According to r²SCAN with the gap of HSE06, with independent particles, Ca4LaBiTe4 in I4/m has a film extinction coefficient at 248 nm of 1.56 and a n_film(248 nm) of 2.69.
At the r²SCAN+rVV10 with the gap of HSE06, with independent particles level, Li4InGa3Te8 in P-4 shows a film extinction coefficient at 248 nm of 1.57 and a n_film(248 nm) of 2.77.
At the r²SCAN+U with the gap of HSE06, with independent particles level, ilmenite-type CuVO3 in #148 shows a film extinction coefficient at 248 nm of 1.39 and a n_film(248 nm) of 2.63.
At the r²SCAN with the gap of HSE06, with independent particles level, the magnesium cadmium telluride Mg2CdTe3 in #131 shows a film extinction coefficient at 248 nm of 1.35 and a n_film(248 nm) of 2.70.